Computed values

PET-OMAD-S (machine-learned potential) gives In₂PAs (P4̄m2) (remark: without LO-TO splitting) a highest optical phonon frequency at Γ of 297 1/cm.

PBE+D3(BJ) gives SnO (Pmn2₁) (shear strain of +2.25% between the [001] and [100] directions) (remark: without LO-TO splitting) a highest optical phonon frequency at Γ of 463 1/cm.

PET-MAD-S 1.6+D3(BJ) (machine-learned potential) predicts that marcasite-type RuSb2 (Pnnm) (-2.4% biaxial strain in the (001) plane) (remark: without LO-TO splitting) has a highest optical phonon frequency at Γ of 273 1/cm.

PBE+D3(BJ) gives MoWS₄ (P6̄m2) (-1% (0001) biaxial strain) (remark: without LO-TO splitting) a highest optical phonon frequency at Γ of 471 1/cm.